Simulation summary

With HSE06+D3(BJ), we obtain for Sb7PS12 (space group Pm) a calculated band gap of 1.24 eV.

Calculations on the MgPd2As(001) surface (space group Pnma) (8.4 Å film) with HSE06 hybrid DFT yield a calculated band gap of 0.00 eV.

Calculations on an isolated sheet of ZrSn3S7Se (space group Pm) (1 layer) with HSE06+D3 yield a calculated band gap of 1.19 eV.

With DFT-LDA, we obtain for Sn2S3Se (space group Cm) a calculated band gap of 0.95 eV.

With HSE06 hybrid DFT, we obtain for the (010) surface of Ir5Pt (space group Cmmm) (17.3 Å film) a calculated band gap of 0.00 eV.

With r2SCAN+D3(BJ), we obtain for Hg3InGa2Te3I3 (space group P31m) a calculated band gap of 1.20 eV.

Calculations on Ni5PdC2 (space group C2) with DFT (PBEsol) yield a calculated band gap of 0.00 eV.

Calculations on La2Mg5Si3 (space group P4mm) with r2SCAN meta-GGA yield a calculated band gap of 0.00 eV.

With WC, we obtain for Pd2GaS3 (space group Cm) a calculated band gap of 0.00 eV.

Calculations on In2SeS (space group Pmn21) with HSE06 hybrid DFT yield a calculated band gap of 2.14 eV.

With DFT (PBEsol), we obtain for Ba2CaAlGaP4 (space group Cm) a calculated band gap of 0.19 eV.

Calculations on NiPdSi2 (space group P4mm) with HSE06 hybrid DFT yield a calculated band gap of 0.00 eV.

Calculations on SbSe2 (space group C2/m) with B1WC yield a calculated band gap of 1.26 eV.

With HLE17, we obtain for the ZrIrPdAl(110) surface (space group F-43m) (6.7 Å film) a calculated band gap of 0.00 eV.

Calculations on Pd3Sb2 (space group Ibam) with HSE06 hybrid DFT yield a calculated band gap of 0.00 eV.

Calculations on the K2Ag2GeS4(001) surface (space group Fddd) (10.4 Å film) with HSE06 hybrid DFT yield a calculated band gap of 3.22 eV.

With HSE06 hybrid DFT, we obtain for the KNO2(001) surface (space group P21/c) (16.8 Å film) a calculated band gap of 4.48 eV.

With HISS, we obtain for the MgNi6Ge6(10-11) surface (space group P6/mmm) (11.4 Å film) a calculated band gap of 0.00 eV.

Calculations on Zn5TeS2Se2 (space group P1) with r2SCAN+D4 yield a calculated band gap of 2.10 eV.

Calculations on PtAuMgAg (space group P2/m) with BEEF-vdW yield a calculated band gap of 0.00 eV.

Calculations on the Y3Al(111) surface (space group Pm-3m) (8.2 Å film) with HSE06 hybrid DFT yield a calculated band gap of 0.00 eV.

With r2SCAN meta-GGA, we obtain for a (110)-cut slab of ZnAl3 (about 8 Å thick ({100} on the underlying cubic axes), with Cd for the outermost Al) a calculated band gap of 0.00 eV.

Calculations on SrAu2AgZn2 (space group P-3m1) with HISS+SOC yield a calculated band gap of 0.00 eV.

Calculations on the NiCu2Al(100) surface (space group I-4m2) (7.2 Å film) with HSE06 hybrid DFT yield a calculated band gap of 0.00 eV.